DFT results

DFT (r2SCAN) run on the (31-43) twin boundary in hcp Zr (remark: may depend on the cell's size) finished: shortest Zr-Zr contact = 2.84 angstrom